We ran r2SCAN+rVV10 on CdCu2Se3SiTe (No. 8) (species: Se, start: crystal) and found that its mass that it can give off as Se is 37.5 %.

We ran HSE on barium germanate (No. 14) and found that its calculated band gap is 5.25 eV.